Computed values

1. SrLi₄Ge₃ in P4/mmm, #123: r2SCAN C33 45.45 GPa, C44 21.10 GPa, isotropic Poisson ratio (VRH) 0.239, polycrystalline longitudinal sound velocity 4.173 km s⁻¹, polycrystalline transverse sound velocity 2.443 km s⁻¹, Debye temperature Θ_D from the average sound velocity 292.4 K